Calculated properties

r2SCAN + transition-state theory gives interstitial H in amorphous In-Ga oxide (In:Ga = 1:5) (180-atom sample no. 2) (remark: a learned potential made the glass; the activation energy is too high, to judge by measurements) an E$_a$ of defect diffusion in charge state +1, 100–400 °C of 1.27 eV and a log10 D$_0$ (cm²/s), q = +1, 100–400 °C of -2.4.

DD-RSH-CAM predicts that the In$_{\mathrm{Hf}}$ defect in orthorhombic HZO in Cmmm (remark: this charge state isn't settled) has a closest indium–oxygen distance, charge state -3 of 2.15 angstrom and a distance of the In atom from the lattice site, charge -3 of 0.00 angstrom.